DFT results

* AgCN4H4 [#2]: HSE06+D3(BJ) computed widest DOS gap near the Fermi level EF 4.055 eV, computed electronic gap between occupied and empty levels 4.055 eV